compound & case & theory & remark & O 1s binding energy shift in the initial-state approximation, relative to the O mean in the pristine film [eV] & O 1s binding energy shift in the initial-state approximation, relative to the same atom without the defect [eV] \\
\hline
a-InZnO (In:Zn = 1:5) & O atom (bonded to 4 Zn; 3.13 Å from the defect) at an O vacancy with one H 2.3 Å away (charge -1; as H on metal; the missing O was bonded to 1 In and 4 Zn; the metals nearest to the vacant site are Zn at 1.5 Å, Zn at 1.7 Å, Zn at 2.0 Å, Zn at 2.4 Å and In at 2.4 Å) & DFT (r2SCAN) & not checked against measurements; a learned potential made the glass; it may ionize in a larger cell; metals trap two of the electrons, and in HSE06 such forms are almost never as stable as charge +1; without the cell's charged background, about 0.2 eV higher per unit of positive charge; with the core hole its sign may differ & 0.16 & 0.06 \\
amorphous-phase Ga$_{2}$O$_{3}$ & O atom (bonded to 3 Ga; 3.15 Å from the defect) at an O vacancy holding two H (charge 0; as two H on metals; the missing O was bonded to 3 Ga; nearest metals Ga at 1.9 Å, Ga at 2.2 Å, Ga at 2.6 Å, Ga at 2.7 Å and Ga at 2.9 Å) & DFT (r2SCAN) & not checked against measurements; a learned potential made the glass; with the core hole its sign may differ & 0.00 & -0.30 \\
a-GaZnO (Ga:Zn = 2:1) & O atom (bonded to 2 Ga and 1 Zn; 3.09 Å from the defect) at an O vacancy (charge 0; the missing O was bonded to 2 Ga and 2 Zn; nearest metals Ga at 1.6 Å, Ga at 1.8 Å, Zn at 2.5 Å, Zn at 2.6 Å and Zn at 2.8 Å) & DFT (r2SCAN) & not checked against measurements; a learned potential made the glass; with the core hole its sign may differ & 0.04 & 0.01 \\
amorphous InGaZnO_x (In/Ga/Zn molar ratio 1/2/1) & O atom (bonded to 1 In and 2 Ga; to 1 In, 2 Ga and 1 Zn without the defect; 2.65 Å from the defect) at interstitial H (charge -1; as a hydroxyl; nearest metals Zn at 2.5 Å, Zn at 2.5 Å, Ga at 2.6 Å, Ga at 2.6 Å and Ga at 2.9 Å) & DFT (r2SCAN) & not checked against measurements; a learned potential made the glass; metals trap two of the electrons, and in HSE06 such forms are almost never as stable as charge +1; includes a lasting rearrangement of the glass; without the cell's charged background, about 0.2 eV higher per unit of positive charge; with the core hole its sign may differ & 0.24 & -0.21 \\
amorphous In-Ga oxide (In:Ga = 1:5) & O atom (bonded to 3 Ga; to 4 Ga without the defect; 3.33 Å from the defect) at interstitial H (charge +1; as a hydroxyl; nearest metals Ga at 2.5 Å, Ga at 2.6 Å, In at 2.7 Å, Ga at 3.2 Å and Ga at 3.4 Å) & DFT (r2SCAN) & not checked against measurements; a learned potential made the glass; includes a lasting rearrangement of the glass; without the cell's charged background, about 0.2 eV higher per unit of positive charge; with the core hole its sign may differ & 0.00 & 0.22 \\
amorphous InGaZnO_x (In/Ga/Zn molar ratio 1/3/6) & O atom (bonded to 2 Ga and 1 Zn; 3.97 Å from the defect) at interstitial H (charge -1; as H on metal; nearest metals Zn at 1.7 Å, Ga at 1.7 Å, Zn at 2.5 Å, Zn at 2.9 Å and Zn at 3.1 Å) & DFT (r2SCAN) & not checked against measurements; a learned potential made the glass; usually not the lowest form at this charge; without the cell's charged background, about 0.2 eV higher per unit of positive charge; with the core hole its sign may differ & 0.50 & 0.07 \\
reduced-density amorphous InGaZnO$_{4}$ (ρ = 5.53 g cm⁻³) & O atom (bonded to 1 In, 1 Ga and 2 Zn; 3.12 Å from the defect) at two interstitial H from a split H2 (charge 0; as one H on metal and a hydroxyl; the metals nearest to either H are Zn at 1.6 Å, Ga at 2.4 Å, Zn at 2.5 Å, Ga at 2.6 Å and Zn at 2.7 Å) & DFT (r2SCAN) & not checked against measurements; a learned potential made the glass; with the core hole its sign may differ & -0.18 & -0.38 \\
a-InGaO (In:Ga = 3:1) & O atom (bonded to 3 In; 3.82 Å from the defect) at interstitial H (charge -1; as H on metal; nearest metals Ga at 1.7 Å, In at 2.0 Å, Ga at 2.6 Å, In at 3.6 Å and Ga at 3.7 Å) & DFT (r2SCAN) & not checked against measurements; a learned potential made the glass; usually not the lowest form at this charge; without the cell's charged background, about 0.2 eV higher per unit of positive charge; with the core hole its sign may differ & -0.42 & 0.02 \\
a-GaZnO (Ga:Zn = 1:2) & O atom (bonded to 2 Ga and 1 Zn; 3.96 Å from the defect) at interstitial H (charge -1; as a hydroxyl; nearest metals Ga at 2.4 Å, Ga at 2.5 Å, Zn at 2.8 Å, Ga at 2.8 Å and Zn at 3.3 Å) & DFT (r2SCAN) & not checked against measurements; a learned potential made the glass; it may ionize in a larger cell; metals trap two of the electrons, and in HSE06 such forms are almost never as stable as charge +1; includes a lasting rearrangement of the glass; without the cell's charged background, about 0.2 eV higher per unit of positive charge; with the core hole its sign may differ & 0.16 & -0.04 \\
a-GaZnO (Ga:Zn = 1:5) & O atom (bonded to 4 Zn; 2.70 Å from the defect) at interstitial H (charge -1; as H on metal; nearest metals Zn at 1.7 Å, Ga at 1.8 Å, Zn at 2.2 Å, Zn at 3.0 Å and Zn at 3.1 Å) & DFT (r2SCAN) & not checked against measurements; a learned potential made the glass; usually not the lowest form at this charge; without the cell's charged background, about 0.2 eV higher per unit of positive charge; with the core hole its sign may differ & -0.12 & -0.10 \\
amorphous InGaZnO_x (In/Ga/Zn molar ratio 3/1/2) & O atom (bonded to 2 In and 1 Zn; to 3 In and 1 Zn without the defect; 2.45 Å from the defect) at an O vacancy (charge +2; the missing O was bonded to 3 In; nearest metals In at 2.5 Å, In at 2.6 Å, In at 3.0 Å, Zn at 3.2 Å and Zn at 3.4 Å) & DFT (r2SCAN) & not checked against measurements; a learned potential made the glass; without the cell's charged background, about 0.2 eV higher per unit of positive charge; with the core hole its sign may differ & 0.08 & 0.03 \\
amorphous-phase In$_{2}$O$_{3}$ & O atom (bonded to 2 In; to 3 In without the defect; 1.49 Å from the defect) at interstitial H (charge -1; as a hydroxyl; nearest metals In at 2.3 Å, In at 2.7 Å, In at 2.7 Å, In at 2.8 Å and In at 3.1 Å) & DFT (r2SCAN) & not checked against measurements; a learned potential made the glass; it may ionize in a larger cell; metals trap two of the electrons, and in HSE06 such forms are almost never as stable as charge +1; includes a lasting rearrangement of the glass; without the cell's charged background, about 0.2 eV higher per unit of positive charge; with the core hole its sign may differ & -0.81 & -0.94 \\
amorphous InGaZnO_x (In/Ga/Zn molar ratio 1/3/2) & O atom (bonded to 3 Ga; to 1 In and 2 Ga without the defect; 2.54 Å from the defect) at interstitial H (charge -1; as H on metal; nearest metals Ga at 1.8 Å, In at 1.9 Å, Ga at 3.1 Å, Ga at 3.3 Å and Ga at 3.3 Å) & DFT (r2SCAN) & not checked against measurements; a learned potential made the glass; usually not the lowest form at this charge; includes a lasting rearrangement of the glass; without the cell's charged background, about 0.2 eV higher per unit of positive charge; with the core hole its sign may differ & -0.13 & -0.17 \\
amorphous In-Zn oxide (In:Zn = 1:3) & O atom (bonded to 4 Zn; 3.02 Å from the defect) at an O vacancy (charge 0; the missing O was bonded to 2 In and 1 Zn; nearest metals In at 2.0 Å, In at 2.1 Å, Zn at 2.6 Å, Zn at 2.8 Å and Zn at 3.4 Å) & DFT (r2SCAN) & not checked against measurements; a learned potential made the glass; it may ionize in a larger cell; with the core hole its sign may differ & -0.05 & 0.10 \\
a-InGaO (In:Ga = 1:1) & O atom (bonded to 1 In and 2 Ga; 2.83 Å from the defect) at an O vacancy (charge +2; the missing O was bonded to 1 In and 2 Ga; nearest metals In at 2.4 Å, Ga at 2.9 Å, In at 3.3 Å, Ga at 3.4 Å and Ga at 3.5 Å) & DFT (r2SCAN) & not checked against measurements; a learned potential made the glass; includes a lasting rearrangement of the glass; without the cell's charged background, about 0.2 eV higher per unit of positive charge; with the core hole its sign may differ & 0.35 & -0.05 \\
a-InZnO (In:Zn = 2:1) & O atom (bonded to 2 In and 2 Zn; 3.98 Å from the defect) at interstitial H (charge +1; as a hydroxyl; nearest metals Zn at 2.4 Å, Zn at 2.5 Å, Zn at 2.5 Å, In at 2.8 Å and Zn at 2.9 Å) & DFT (r2SCAN) & not checked against measurements; a learned potential made the glass; without the cell's charged background, about 0.2 eV higher per unit of positive charge; with the core hole its sign may differ & 0.42 & 0.17 \\
a-InGaO (In:Ga = 1:2) & O atom (neighbours Ga at 1.86 Å (which has 4 O), Ga at 1.87 Å (3 O), In at 2.27 Å (6 O); 2.2 Å from the defect) at an O vacancy (charge 0; the missing O was bonded to 1 In and 2 Ga; nearest metals Ga at 1.2 Å, In at 2.2 Å, Ga at 2.6 Å, Ga at 2.8 Å and Ga at 3.5 Å) & DFT (r2SCAN) & not checked against measurements; a learned potential made the glass; with the core hole its sign may differ & -0.05 & 0.50 \\
amorphous InGaZnO_x (In/Ga/Zn molar ratio 1/1/2) & O atom (neighbours Ga at 1.82 Å (which has 4 O), Ga at 1.91 Å (4 O), Zn at 1.99 Å (4 O); 3.55 Å from the defect) at interstitial H (charge -1; as H on metal; nearest metals Ga at 1.7 Å, In at 1.9 Å, Zn at 2.8 Å, Zn at 2.9 Å and Zn at 3.2 Å) & DFT (r2SCAN) & not checked against measurements; a learned potential made the glass; usually not the lowest form at this charge; without the cell's charged background, about 0.2 eV higher per unit of positive charge; with the core hole its sign may differ & 0.13 & -0.57 \\
a-GaZnO (Ga:Zn = 1:1) & O atom (bonded to 2 Ga and 1 Zn; to 2 Ga and 2 Zn without the defect; 3.12 Å from the defect) at an O vacancy (charge +2; the missing O was bonded to 1 Ga and 3 Zn; nearest metals Ga at 2.2 Å, Zn at 2.7 Å, Zn at 2.8 Å, Zn at 2.8 Å and Zn at 3.1 Å) & DFT (r2SCAN) & not checked against measurements; a learned potential made the glass; includes a lasting rearrangement of the glass; without the cell's charged background, about 0.2 eV higher per unit of positive charge; with the core hole its sign may differ & -0.28 & -0.49 \\
a-InZnO (In:Zn = 1:2) & O atom (bonded to 2 In and 2 Zn; 2.80 Å from the defect) at an O vacancy holding two H (charge +2; as one H on metal and a hydroxyl; the missing O was bonded to 2 In and 1 Zn; nearest metals Zn at 1.9 Å, In at 2.0 Å, In at 2.0 Å, In at 3.2 Å and Zn at 3.9 Å) & DFT (r2SCAN) & not checked against measurements; a learned potential made the glass; without the cell's charged background, about 0.2 eV higher per unit of positive charge; with the core hole its sign may differ & 0.59 & 0.42 \\
amorphous Ga-Zn oxide (Ga:Zn = 5:1) & O atom (bonded to 2 Ga and 1 Zn; 3.57 Å from the defect) at interstitial H (charge -1; as a hydroxyl; nearest metals Ga at 2.3 Å, Ga at 2.6 Å, Ga at 2.7 Å, Zn at 3.0 Å and Ga at 3.2 Å) & DFT (r2SCAN) & not checked against measurements; a learned potential made the glass; metals trap two of the electrons; includes a lasting rearrangement of the glass; without the cell's charged background, about 0.2 eV higher per unit of positive charge; with the core hole its sign may differ & 0.15 & -0.17 \\
amorphous In-Zn oxide (In:Zn = 5:1) & O atom (bonded to 3 In; 3.84 Å from the defect) at interstitial H (charge +1; as a hydroxyl; nearest metals In at 2.6 Å, In at 2.7 Å, In at 2.8 Å, In at 2.9 Å and In at 3.0 Å) & DFT (r2SCAN) & not checked against measurements; a learned potential made the glass; without the cell's charged background, about 0.2 eV higher per unit of positive charge; with the core hole its sign may differ & -0.55 & 0.02 \\
amorphous InGaZnO_x (In/Ga/Zn molar ratio 2/3/1) & O atom (bonded to 3 In and 1 Ga; to 2 In, 1 Ga and 1 Zn without the defect; 3.73 Å from the defect) at interstitial H (charge -1; as a hydroxyl; nearest metals Ga at 2.5 Å, In at 2.6 Å, In at 2.7 Å, In at 3.0 Å and In at 3.2 Å) & DFT (r2SCAN) & not checked against measurements; a learned potential made the glass; it may ionize in a larger cell; metals trap two of the electrons, and in HSE06 such forms are almost never as stable as charge +1; without the cell's charged background, about 0.2 eV higher per unit of positive charge; with the core hole its sign may differ & -0.82 & -0.86 \\
amorphous InGaZnO_x (In/Ga/Zn molar ratio 3/2/1) & O atom (bonded to 1 In, 1 Ga and 1 Zn; to 1 In, 1 Ga and 2 Zn without the defect; 1.85 Å from the defect) at interstitial H (charge +1; as a hydroxyl; nearest metals Zn at 2.4 Å, In at 2.6 Å, Zn at 2.8 Å, Ga at 3.2 Å and Ga at 3.4 Å) & DFT (r2SCAN) & not checked against measurements; a learned potential made the glass; without the cell's charged background, about 0.2 eV higher per unit of positive charge; with the core hole its sign may differ & -0.07 & -0.30 \\
amorphous InGaZnO_x (In/Ga/Zn molar ratio 2/1/2) & O atom (bonded to 2 In and 1 Ga; 3.64 Å from the defect) at an O vacancy (charge 0; the missing O was bonded to 1 In, 1 Ga and 1 Zn; nearest metals Ga at 1.7 Å, Zn at 1.8 Å, Zn at 2.6 Å, In at 2.9 Å and Ga at 3.7 Å) & DFT (r2SCAN) & not checked against measurements; a learned potential made the glass; with the core hole its sign may differ & 0.32 & -0.09 \\
amorphous InGaZnO_x (In/Ga/Zn molar ratio 1/4/1) & O atom (bonded to 3 Ga; 2.74 Å from the defect) at interstitial H (charge -1; as a hydroxyl; nearest metals Ga at 2.5 Å, Ga at 2.6 Å, In at 2.8 Å, Ga at 2.8 Å and Ga at 3.6 Å) & DFT (r2SCAN) & not checked against measurements; a learned potential made the glass; metals trap two of the electrons, and in HSE06 such forms are almost never as stable as charge +1; without the cell's charged background, about 0.2 eV higher per unit of positive charge; with the core hole its sign may differ & -0.49 & -0.29 \\
amorphous InGaZnO_x (In/Ga/Zn molar ratio 2/1/3) & O atom (bonded to 2 In and 2 Ga; 3.21 Å from the defect) at an O vacancy (charge 0; the missing O was bonded to 1 In and 3 Zn; nearest metals In at 1.4 Å, Zn at 1.9 Å, Zn at 2.0 Å, Zn at 2.2 Å and Zn at 3.2 Å) & DFT (r2SCAN) & not checked against measurements; a learned potential made the glass; with the core hole its sign may differ & 0.60 & -0.06 \\
a-InGaO (In:Ga = 2:1) & O atom (bonded to 3 In; 2.79 Å from the defect) at an O vacancy holding one H (charge -1; as H on metal; the missing O was bonded to 2 In and 1 Ga; nearest metals Ga at 1.9 Å, In at 2.2 Å, In at 2.3 Å, In at 3.0 Å and In at 3.6 Å) & DFT (r2SCAN) & not checked against measurements; a learned potential made the glass; it may ionize in a larger cell; metals trap two of the electrons, and in HSE06 such forms are almost never as stable as charge +1; includes a lasting rearrangement of the glass; without the cell's charged background, about 0.2 eV higher per unit of positive charge; with the core hole its sign may differ & 0.07 & 0.16 \\
amorphous In-Ga-Zn oxide (In:Ga:Zn = 2:1:1) & O atom (bonded to 2 In, 1 Ga and 1 Zn; 2.77 Å from the defect) at an O vacancy holding one H (charge -1; as H on metal; the missing O was bonded to 1 In, 1 Ga and 1 Zn; nearest metals Ga at 1.5 Å, In at 1.8 Å, Zn at 2.1 Å, In at 3.6 Å and In at 3.6 Å) & DFT (r2SCAN) & not checked against measurements; a learned potential made the glass; it may ionize in a larger cell; metals trap two of the electrons, and in HSE06 such forms are almost never as stable as charge +1; without the cell's charged background, about 0.2 eV higher per unit of positive charge; with the core hole its sign may differ & -0.22 & 0.06 \\
amorphous InGaZnO_x (In/Ga/Zn molar ratio 5/1/6) & O atom (bonded to 2 In and 1 Ga; 3.87 Å from the defect) at interstitial H (charge -1; as H on metal; nearest metals Zn at 1.6 Å, In at 2.0 Å, Zn at 2.4 Å, Zn at 2.6 Å and Zn at 3.2 Å) & DFT (r2SCAN) & not checked against measurements; a learned potential made the glass; usually not the lowest form at this charge; includes a lasting rearrangement of the glass; without the cell's charged background, about 0.2 eV higher per unit of positive charge; with the core hole its sign may differ & -0.25 & -0.30 \\
amorphous InGaZnO_x (In/Ga/Zn molar ratio 5/1/3) & O atom (bonded to 2 Ga and 1 Zn; 3.90 Å from the defect) at interstitial H (charge -1; as H on metal; nearest metals Zn at 1.7 Å, In at 1.9 Å, Zn at 2.5 Å, Ga at 2.9 Å and In at 3.2 Å) & DFT (r2SCAN) & not checked against measurements; a learned potential made the glass; usually not the lowest form at this charge; without the cell's charged background, about 0.2 eV higher per unit of positive charge; with the core hole its sign may differ & 0.73 & 0.02 \\
amorphous InGaZnO_x (In/Ga/Zn molar ratio 4/1/1) & O atom (bonded to 4 In; 3.10 Å from the defect) at an O vacancy holding one H (charge -1; as H on metal; the missing O was bonded to 4 In; nearest metals In at 1.9 Å, In at 1.9 Å, In at 2.2 Å, In at 2.7 Å and In at 3.9 Å) & DFT (r2SCAN) & not checked against measurements; a learned potential made the glass; it may ionize in a larger cell; metals trap two of the electrons, and in HSE06 such forms are almost never as stable as charge +1; without the cell's charged background, about 0.2 eV higher per unit of positive charge; with the core hole its sign may differ & 0.12 & 0.06 \\